DFT results

Rb2Mg3GeP4 (#21) by GW (G0W0 from HSE06) → theoretical bandgap 2.24 eV
Sr3MgO4 (Cmmm) by MACE-MPA-0 (machine-learned potential) → formation energy -2.68 eV atom⁻¹